With transition-state theory on r²SCAN+rVV10, we obtain for the reaction Si-C + CH3OH → Si-OCH3 + H-C of one molecule with one Si-C bond in amorphous SiBCN with 8 at.% H (Si28B24N54C8H10 model) (at a typical Si–C linkage of 1.9 Å, target Si bonded to 2 N and 2 C, leaving C to 2 B and 2 Si, with Si–C–X angles of 95°, 115° and 130°) (remark: not checked against measurements; the glass is a bond-switching model; other bonds change too; includes the molecule's move from another atom, where it may react more easily; the attacked bond doesn't fully break; no tunnelling or back reaction) a log10 prefactor (s⁻¹, incl. ZPE term, 25 °C) of 13.1, a log10 prefactor (s⁻¹, incl. ZPE term, 400 °C) of 12.2 and a log10 prefactor (s⁻¹, incl. ZPE term, 900 °C) of 11.9.
With DFT (PBEsol), we obtain for the band of the bend of OH bonded to Si (mixed with the Si-O stretch of OH bonded to Si; motion of the slab's own bonds; the highest in wavenumber of 3 such; one mode per cell) at the reacting site after the step Ta-O-H* + HfCl4 → Ta-O-HfCl3* + HCl (earlier: TaCl5 binds at O-H and loses Cl as HCl, then H2O replaces the grafted group's Cl with OH, releasing HCl (four times)) on α-cristobalite SiO2(101) with a single-silanol density of 4.9 nm⁻² (1.6 nm² supercell) (remark: such values missed their lab check in r2SCAN+rVV10; the product may have lower forms) a harmonic normal-mode frequency of 1008 1/cm.
With r²SCAN+rVV10 with HSE06 band edges, we obtain for fluorine replacing sulfur in galena (PbS) (best-case growth conditions for incorporation, μ_F = -3.89 eV and μ_S = -1.34 eV with the elemental standard states as zero) (remark: not checked against measurements) a charge-state +1 formation energy (E_F at the VB maximum) of 0.10 eV and an E_form (E_F at midgap) of 0.51 eV.
Calculations on the aqueous cleavage of the V-O bond of VO(OH)2-OVO(OH)2 (a cluster model of V2O5) by F⁻ (3 further explicit waters, etchant at 1 mol/L, a path on which the metal first binds the new group) with ωB97M-V/SMD//B3LYP-D4 (remark: this method missed its lab check; the vibrations don't confirm a saddle; includes the metal's uptake of water; the metal may hold too few waters; forms with a further bridge, which can be much lower, were left out) yield an E_el(TS2, V–O cleavage) − E_el(separated reactants) of -75.4 kJ/mol.